At the r2SCAN+rVV10 level, GeVO₄F [P2₁/m, No. 11] shows a modulus of rigidity (G) of 38 GPa and an E of 98 GPa.